HSE06 on r²SCAN geometries run on SiC in P63mc, substitutional N on the Si site at the Si-core vacancy-type Frank partial, 4H polytype, b = 1/4[0001], line direction ⟨11-20⟩, fault plane (0001), lowest-energy core found, one defect every 12.3 Å along the line (remark: the same calculation in r2SCAN missed its lab check in Si; the core shifts or is rebuilt, so it depends on the defects' spacing) finished: defect–dislocation binding energy for q = +1, positive for attraction = 5.55 eV, defect–dislocation binding energy for q = 0, positive for attraction = 5.76 eV
HSE06 on r²SCAN geometries run on InP in F-43m, substitutional Sn on the In site at the In-core 90° Shockley partial, Burgers vector 1/6⟨112⟩, line along ⟨110⟩, glide plane (111), core structure: glide set, with the double-period reconstruction, one defect per 16.7 Å of line (remark: the same calculation in r2SCAN missed its lab check in Si; includes the potential of a charged line, which depends on the cell) finished: defect–dislocation binding energy at E_F = E_V + 0.82 eV, positive for attraction = 0.84 eV, defect–dislocation binding energy at E_F = E_V + 1.35 eV, positive for attraction = 0.84 eV
dielectric-dependent r²SCAN hybrid on r²SCAN geometries run on GaAs in F-43m, substitutional Sn on the Ga site at the Ga-core 30° Shockley partial, Burgers vector 1/6⟨112⟩, line along ⟨110⟩, glide plane (111), core structure: glide set, with its core atoms paired along the line, one defect per 16.0 Å of line (remark: the same calculation in r2SCAN missed its lab check in Si; includes the potential of a charged line, which depends on the cell) finished: defect–dislocation binding energy for q = +1, positive for attraction = 0.63 eV
r2SCAN run on Si in Fd-3m, Si-site Zr impurity at the Frank partial bounding an extrinsic stacking fault, Burgers vector 1/3⟨111⟩, line along ⟨110⟩, fault plane (111), core structure: 5/7 ring, with every atom fourfold, one defect per 15.4 Å of line (remark: this method missed its lab check) finished: defect–dislocation binding energy for q = 0, positive for attraction = 2.22 eV